formula  system  method  remark  result
SiH2F2(ads) → SiH2F(ads) + F(ads) on Si-terminated tetragonal WSi2(112)  -  optB88-vdW//rev-vdW-DF2  the same calculation in rev-vdW-DF2 missed its lab check  E_TS − E_IS, with the adsorbed reactant as initial state 0.62 eV; E_TS relative to the gas-phase reactant 0.32 eV
CH3C(CH2)(O)C(CH)CH2(a) → CH3C(CH)(O)C(CH)CH2(a) + H(a) on the Ru(10-11) facet  -  RPBE//rev-vdW-DF2  -  E_TS − E_IS, with the adsorbed reactant as initial state 0.68 eV
the reaction Ir(C2H4)2* → Ir(C2H4)* + C2H4* on Ir(111)  -  optB88-vdW//rev-vdW-DF2  the same calculation in rev-vdW-DF2 missed its lab check  E_TS − E_IS, with the adsorbed reactant as initial state 0.27 eV
ligand detachment step on Mo(111) (Mo((CH3)3CN)(N(CH3)2)* → (CH3)3CN* + Mo(N(CH3)2)*)  -  rev-vdW-DF2  this method missed its lab check  E_TS − E_IS, with the adsorbed reactant as initial state 1.26 eV
reaction cyclo[CH2CH2CH2CH2CH]* → cyclo[CH2CH2CH2CHCH]* + H* on Al-terminated γ-TiAl(110)  -  r2SCAN+rVV10//rev-vdW-DF2  the same calculation in rev-vdW-DF2 missed its lab check; the slab's lower magnetic state isn't used  E_TS − E_IS, with the adsorbed reactant as initial state 0.83 eV
CH2CCHCCH* → CHCCHCCH* + H* on Al/Ir-terminated IrAl(110)  -  RPBE//rev-vdW-DF2  -  E_TS − E_IS, with the adsorbed reactant as initial state 0.56 eV; E_TS relative to the gas-phase reactant -1.67 eV
the reaction SiClI3* → SiClI2* + I* on Si-terminated CoSi2(111)  -  optB88-vdW//rev-vdW-DF2  the same calculation in rev-vdW-DF2 missed its lab check  E_TS − E_IS, with the adsorbed reactant as initial state 0.35 eV; E_TS relative to the gas-phase reactant -0.47 eV
TiI* dissociation to Ti* + I* over the Si-terminated C54-TiSi2(111) slab  -  optB88-vdW//rev-vdW-DF2  the same calculation in rev-vdW-DF2 missed its lab check; the top lies below the separated reactants or products  E_TS − E_IS, with the adsorbed reactant as initial state 0.87 eV
decomposition of surface-bound RhCl(CO)2 to surface-bound Rh(CO)2 and Cl on Rh(111) with 6.0 coadsorbed O atoms per nm²  1.01 nm² cell  RPBE//rev-vdW-DF2  the barrier may be too high, as the path starts above the reactants' lowest state; the layer rearranges into a higher form than its reference, and a lower one may exist  E_TS − E_IS, with the adsorbed reactant as initial state 0.77 eV; E_TS relative to the gas-phase reactant -0.26 eV; E_TS(covered) − E_TS(clean), both relative to the gas phase 1.47 eV
the reaction Al(N(CH3)2)Cl* → Al(N(CH3)2)* + Cl* on Al/Ni-terminated NiAl(110)  -  r2SCAN+rVV10//rev-vdW-DF2  the same calculation in rev-vdW-DF2 missed its lab check  E_TS − E_IS, with the adsorbed reactant as initial state 1.03 eV
surface reaction PF(ads) → F(ads) + P(ads) on Al/Rh-terminated RhAl(110)  -  optB88-vdW//rev-vdW-DF2  the same calculation in rev-vdW-DF2 missed its lab check; the path may rise further; only an estimate, as no saddle converged  E_TS − E_IS, with the adsorbed reactant as initial state 0.26 eV
the reaction cyclo[CH2CH2CH2CHCH2CH2CHCH]* → cod* + H* on Si-terminated PtSi(011) (axes b < a < c)  cod: 1,5-cyclooctadiene  rev-vdW-DF2  this method missed its lab check  E_TS − E_IS, with the adsorbed reactant as initial state 1.89 eV
Ti(NH2)I* → Ti(NH)I* + H* on N/Ti-terminated TiN(100)  -  rev-vdW-DF2  this method missed its lab check; the barrier may be too low, as DFT didn't follow the whole path  E_TS − E_IS, with the adsorbed reactant as initial state 0.78 eV
I atom transfer from adsorbed SiF3I to the Si-terminated TaSi2(10-12) surface, leaving SiF3*  -  optB88-vdW//rev-vdW-DF2  the same calculation in rev-vdW-DF2 missed its lab check  E_TS − E_IS, with the adsorbed reactant as initial state 0.28 eV; E_TS relative to the gas-phase reactant -0.16 eV
the reaction Al(CH3CH(CH2)CH3)(acac)* → Al(acac)* + CH3CH(CH2)CH3* on Al/Sc-terminated Al3Sc(111)  acac: acetylacetonate  optB88-vdW//rev-vdW-DF2  the same calculation in rev-vdW-DF2 missed its lab check  E_TS − E_IS, with the adsorbed reactant as initial state 1.19 eV
the reaction Ru(dmbd)* → Ru* + dmbd* on Al-terminated RuAl(100)  dmbd: 2,3-dimethylbutadiene  RPBE//rev-vdW-DF2  DFT didn't follow the whole path  E_TS − E_IS, with the adsorbed reactant as initial state 1.52 eV
surface reaction MoO(NH3)Cl4(ads) → MoO(HCl)(NH2)Cl3(ads) on Mo/N-terminated β-Mo2N(001)  -  r2SCAN+rVV10//rev-vdW-DF2  the same calculation in rev-vdW-DF2 missed its lab check; the top lies below the separated reactants or products  E_TS − E_IS, with the adsorbed reactant as initial state 1.68 eV
the reaction Co(CH2CCH2)(CO)2* → Co(CO)2* + CH2CCH2* on Co(0001)  -  optB88-vdW//rev-vdW-DF2  the same calculation in rev-vdW-DF2 missed its lab check  E_TS − E_IS, with the adsorbed reactant as initial state 0.37 eV
fragmentation of adsorbed AlH(CH3) into AlH and CH3 adspecies on Al-terminated Al3Ta(110)  -  optB88-vdW//rev-vdW-DF2  the same calculation in rev-vdW-DF2 missed its lab check  E_TS − E_IS, with the adsorbed reactant as initial state 0.80 eV
SiH2CH3* → CH3* + SiH2* on the Si-terminated (10-11) surface of hexagonal MoSi2  -  r2SCAN+rVV10//rev-vdW-DF2  the same calculation in rev-vdW-DF2 missed its lab check; the barrier may be far too high, as the path may not begin at the reactant's lowest pose  E_TS − E_IS, with the adsorbed reactant as initial state 0.89 eV
fragmentation of adsorbed MoO(OH)Br2 into MoOBr2 and OH adspecies on Si-terminated Mo3Si(110)  -  optB88-vdW//rev-vdW-DF2  the same calculation in rev-vdW-DF2 missed its lab check  E_TS − E_IS, with the adsorbed reactant as initial state 0.33 eV
dissociation step *SiICH2CHCH2 → *CH2CHCH2 + *SiI on the (100) facet of CoSi terminated by both Co and Si  -  rev-vdW-DF2  this method missed its lab check  E_TS − E_IS, with the adsorbed reactant as initial state 0.96 eV